Compound	Symmetry	Theory	Energy of formation [eV per atom]
Nb2WB2	P4/mbm	PBE	-0.64